{"formula": "transition state for the gas-phase ligand-exchange reaction RhCl₃ + Ga(CH₃)₃ → Rh(CH₃)Cl₂ + Ga(CH₃)₂Cl", "case": "step 2 of 2 on the singlet surface", "xc": "ωB97X-D3(BJ)", "distance between the Ga and Cl atoms that become bonded in the reaction [angstrom]": 2.37, "Mayer bond index of the Ga-Cl bond that the reaction creates": 0.43}
{"formula": "reaction Ru(cod)(CO)3* → Ru(cyclo[CCH2CH2CHCHCH2CH2CH])(CO)3* + H* on Ru(0001)", "case": "cod: 1,5-cyclooctadiene", "xc": "harmonic transition-state theory on r2SCAN+rVV10//rev-vdW-DF2", "remark": "the same calculation in rev-vdW-DF2 missed its lab check on barriers; a ligand is bound by another atom than usual; an adsorbate's ring lies on the surface, and has nearly left its metal", "300 °C reverse rate constant per site at unit coverages, log10(k/s⁻¹)": 3.9}
{"formula": "clean NiAl(110)", "case": "ordered monolayer of the phosphonic acid C6H7O3P (R-PO(OH)2 → RPO3H* + ½ H2, R = phenyl), areal density 4.33 nm⁻², 2-molecule supercell", "xc": "rev-vdW-DF2", "mean number of surface anchoring bonds [per molecule]": 2, "average adsorbate–substrate bond length d(O–Al) [angstrom]": 1.90}
{"formula": "bare GaN(10-10)", "case": "ordered monolayer of the carboxylic acid C3H6O2 (R-COOH → RCOO* + H*, R = ethyl, H* on a surface anion), 3.04 molecules per nm², 1 per cell", "xc": "r2SCAN+rVV10 on rev-vdW-DF2 geometries", "remark": "this kind of calculation missed its lab check; such changes were mostly too negative", "ΔWF upon coating (vacuum-level offset, band bending not included) [eV]": -1.58}
{"formula": "amorphous In-Zn-O with In:Zn = 2:1", "case": "In atom (bonded to 4 O and 1 H; to 4 O without the defect; 1.95 Å from the defect) at an O vacancy holding one H (charge -1; as H on metal; the missing O was bonded to 3 In; nearest metals In at 1.7 Å, In at 1.9 Å, In at 2.2 Å, In at 3.3 Å and In at 3.7 Å)", "xc": "r²SCAN", "remark": "such values missed their lab check, which had only other elements; a learned potential made the glass; it may ionize in a larger cell; metals trap two of the electrons, and in HSE06 such forms are almost never as stable as charge +1", "C_Q (e²qQ/h) of ¹¹⁵In [MHz]": -248, "EFG tensor asymmetry": 0.13}
{"formula": "GaAs (gallium arsenide)", "sg": "F4̄3m, no. 216", "case": "Ga-site B impurity at the Lomer edge dislocation with As core, Burgers vector 1/2⟨110⟩, line along ⟨110⟩, glide plane (001), core structure: 5/7 ring, one defect per 16.0 Å of line", "xc": "HSE06 on r2SCAN geometries", "remark": "not checked against measurements; the crystal between the cell's cores is strongly sheared", "most stable charge state at the dislocation core with the Fermi level 47% of the way up the gap [e]": 0.00, "equilibrium charge state q in the bulk for EF = E_VBM + 47% of Eg [e]": 0.00}
{"formula": "bixbyite indium oxide", "case": "Au_In, In site type: 6 × O at mean 2.19 Å, spin polarization 1 μB at q = +1 and 0 μB at q = 0, metastable minimum used for q = +1", "xc": "HSE06 + one-dimensional multiphonon theory", "remark": "one charge is never the lowest (negative U); the host also self-traps holes; depends on where the coupling is taken; such values missed their lab check badly, and real capture can be far faster", "σp (direct multiphonon, 300 K, q = 0) [cm²]": 5e-16, "σp (direct multiphonon, 150 K, q = 0) [cm²]": 5.9e-16, "σp (direct multiphonon, 450 K, q = 0) [cm²]": 4.5e-16, "nonradiative hole capture coefficient at 300 K, direct multiphonon emission, for a centre initially in charge state 0 [cm³/s]": 2.6e-09, "local Arrhenius activation energy of the cross-section for capturing a hole at charge 0, near 300 K [eV]": -0.01}
{"formula": "rock salt magnesium oxide", "case": "(Ti_Mg–Sc_Mg) defect complex, charge +1, spin 1, about C2v symmetry, nucleus: Ti with 6 O at 2.13 to 2.16 Å, part of the defect and with the most spin", "xc": "PBEsol on HSE06 geometries", "remark": "not checked against measurements", "e²qQ/h of ⁴⁷Ti [MHz]": -32.5}
{"formula": "CHCHCCHCHCHCCH* on Rh(100)", "xc": "optB88-vdW//rev-vdW-DF2", "remark": "the same calculation in rev-vdW-DF2 missed its lab check", "ΔE_form (ref. CH₄(g) and H₂(g)) [eV]": 6.24}
{"formula": "Ta(NtBu)(NEt2)3 adsorbed on bare Si0.5Ge0.5(100), with buckled dimers (p(2×2))", "case": "molecularly adsorbed at 0.41 per nm²", "xc": "HSE06-D3//r2SCAN+rVV10", "remark": "the same calculation in r2SCAN+rVV10 missed its lab check; partly dissociated, with a bond stretched by over 18%; one random arrangement of the alloy", "E_slab+ads − E_slab − E_ads,free [eV]": -2.86}
{"formula": "OH-terminated α-cristobalite SiO₂(101) with 4.9 OH nm⁻² as single silanols", "case": "reaction O-InMe2* + glycol → O-InMe(OCH2CH2OH)* + CH4 (co-reactant's ligand exchange; following O-H* + InMe3 → O-InMe2* + CH4; the grafted In is bonded to one O and one OH of the surface), periodic cell with a 1.63 nm² cross section", "xc": "HSE06-D3(BJ)//r2SCAN+rVV10", "calculated electronic gap of the thin slab model with its surface states prior to the reaction step [eV]": 5.89, "energy of the slab's highest occupied state with respect to vacuum prior to reaction [eV]": -7.14, "lowest unoccupied eigenvalue of the slab prior to the step (E_vac = 0) [eV]": -1.25, "calculated E_gap (thin slab, incl. surface states, TS) [eV]": 6.14, "calculated E_gap (thin slab, incl. surface states, after reaction, any gas product removed) [eV]": 5.84, "highest occupied level of the slab relative to the vacuum level after the reaction and removal of any gaseous product [eV]": -7.29}
{"formula": "amorphous In-Ga-Zn oxide (In:Ga:Zn = 3:2:1)", "case": "Zn atom (bonded to 4 O at 1.89 to 2.21 Å), defect-free, quenched sample 3", "xc": "LAK on r2SCAN geometries", "remark": "such values missed their lab check; a learned potential made the glass", "C_Q (e²qQ/h) of ⁶⁷Zn [MHz]": 45.2}